Task: estimate the B3LYP-D4/C-PCM with no outer waters result for [Fe(CH₂O₂)(OH)(H₂O)₄]2+ in water (octahedral, sextet, ligand bound by 1 carboxyl O, protonated at carboxyl O; ligand, in any protonation state: formate).
Answer: Fe–O(carboxyl) distance 2.071 Å, Fe–O(hydroxide) bond distance 1.866 Å, shortest Fe–OH2 bond length 2.073 Å and maximum Fe–O distance to coordinated water 2.108 Å